Calculated properties

V_O defect in the interface region of a-SiO₂ on a-InGaZnO₄, interface model 2, 1.2 Å into the amorphous InGaZnO4 from interface 1, total charge +2, reaction: H in the O vacancy + H on a nearby anion → the vacancy + H2 by r2SCAN + transition-state theory with a kT/h prefactor (remark: one path at one site in one model; the reactants have a lower arrangement; not checked against measurements) -> log10 of the ZPE-corrected forward rate constant in s⁻¹ at 125 °C 2.8, log10 of the ZPE-corrected forward rate constant in s⁻¹ at 400 °C 7.2
rutile stannic oxide [P4₂/mnm], vacancy–H defect pair (Vac_O–Hᵢ), charge +1, C2v symmetry, atom: the defect's H, with 3 Sn and 1 O as neighbours by DFT (r2SCAN) (remark: the H fills the vacancy) -> single-atom spring constant k_max along the stiffest direction with all other atoms clamped 4.11 eV/Å², on-site force constant along the intermediate principal axis (all other atoms fixed) 2.49 eV/Å², on-site force constant along the softest direction (all other atoms fixed) 2.28 eV/Å², harmonic ZPE(H) − ZPE(D) 48 meV
decomposition of adsorbed CH₃N(CH₃)CHC(CH₃)(O)O to adsorbed CH₃N(CH)CH₃ and adsorbed CH₃C(O)O on the Cu(111) surface by r2SCAN+rVV10//rev-vdW-DF2 (remark: not checked against measurements) -> ΔE_rxn (species adsorbed separately) -0.55 eV
Σ49 (9-14)[11-2] symmetric tilt grain boundary in bcc Mo by DFT (PBEsol) (remark: not checked against measurements) -> interfacial work of separation 4.69 J/m^2
transition state for the gas-phase protolysis reaction InF₃ + HCOOH → In(HCOO)F₂ + HF, singlet path by ωB97X-D3(BJ) -> absolute value of the imaginary frequency 149 cm-1, Hirshfeld fragment charge (first reactant) 0.02 e
SiClI3 adsorbed on Si-terminated C49-TiSi2(021) (axes a < c < b) by optB88-vdW//rev-vdW-DF2 (remark: the same calculation in rev-vdW-DF2 missed its lab check on binding energies; some starts fell apart, so it may be short-lived) -> harmonic free energy of adsorption at 10 Pa and 200 °C 0.63 eV, harmonic free energy of adsorption at 10 Pa and 300 °C 0.90 eV, harmonic free energy of adsorption at 10 Pa and 400 °C 1.16 eV
Ru(EtCp)2 adsorbed on β-Si3N4(0001) with 6.0 F and 6.0 NH per nm², coverage 0.67 per nm², intact by r2SCAN+rVV10 -> deformation energy of the substrate 0.01 eV, adsorbate distortion energy 0.02 eV, interaction energy of the deformed adsorbate and surface -0.76 eV, ΔE_c,nl on adsorption (nonlocal dispersion term) -0.58 eV
a free-standing (110) film of 7 cation layers cut from zinc blende (F-43m) ZnO, indexed on a 4.5 × 4.5 × 4.5 Å cell, bare by HSE06 on r2SCAN+rVV10 geometries (remark: not checked against measurements) -> specific surface energy (mean of both faces) 1.0 J/m^2, excess energy over wurtzite bulk (P63mc) 289.8 meV per cation, energy of the crystal that it was cut from relative to the bulk wurtzite (P63mc) phase 22.5 meV per cation, magnitude of the vacuum potential step across the slab 0.00 eV
bare (110) face of tungsten, reaction [C4H10O3Si]H* + MoCl5 → [C4H10O3Si]MoCl4* + HCl at a full inhibitor layer of butyltrihydroxysilane (bound by Si(nBu)(OH)3 → SiC4H11O3* + ½ H2; 5.4 per nm²), 1.48 nm² cell by rev-vdW-DF2//r2SCAN+rVV10 (remark: not checked against measurements; from a constrained structure, not a true saddle; the adsorbed precursor is ionized, so this holds only at about one per cell) -> E_TS − E_IS, with the adsorbed state as initial state (IS) 2.57 eV
tantalum metal [Im3̄m], randomly distributed substitutional Al on Ta sites, 3.0 per 100 lattice sites, atoms at rest, averaged over directions by PBEsol + Kubo-Greenwood (remark: not checked against measurements) -> ρ_res 15.8 micro-ohm cm, ratio of residual resistivity ρ_0 to defect content 5.3 μΩ cm per % of sites
single Cu atom adsorbed on the H-passivated Si(100)-2×1 surface with one H per dimer atom by r2SCAN+rVV10 (remark: this method missed its lab check on metal adatoms; one such structure, met by chance) -> E_ads (free-atom reference) after it has entered or rearranged the surface -2.237 eV
aqueous half-reaction [NiF3(H2O)3] + e⁻ ⇌ [NiF3(H2O)3]⁻ by LC-ωPBE-D3(BJ)/SMD//B3LYP-D4 with no outer waters and a literature proton hydration energy (remark: the same calculation in ωB97M-V/SMD missed its lab check; the method's mean absolute error on like measurements is 0.44 V) -> standard reduction potential E° versus the standard hydrogen electrode 1.80 V